We ran r²SCAN+rVV10 on the reaction Si-O + H2S → Si-SH + H-O of one molecule with one Si-O bond in P-doped amorphous SiO2 (PSG) with eight Si atoms for every P atom (simulation cell Si32P4O74) (at one typical 1.61 Å bond of the attacked SiO4 unit, leaving O shared by 2 Si with a bond angle of 158°, molecule adjacent prior to reaction) (remark: the glass is a bond-switching model) and found that its net Bader charge of the silicon atom under attack is 3.27 e, its net Bader charge on the departing O is -1.64 e, its net atomic charge of the molecule's S from Bader analysis is 0.02 e and its Bader charge q(H) of the transferred atom is 0.02 e. We ran r²SCAN+rVV10 on the reaction Si-H + NH3 → Si-NH2 + H2 of one molecule with one Si-H bond in hydrogenated amorphous silicon, with 10% H (modelled as H12Si108) (at one 1.51 Å bond picked for a low product, with the attacked Si bonded to 1 H and 3 Si, and the leaving H to 1 Si, with the molecule beside it, before it reacts) (remark: a learned potential made the glass) and found that its net Bader charge of the silicon atom under attack is 0.40 e, its net Bader charge on the departing H is -0.63 e, its net atomic charge of the molecule's N from Bader analysis is -1.18 e and its Bader charge q(H) of the transferred atom is 0.40 e.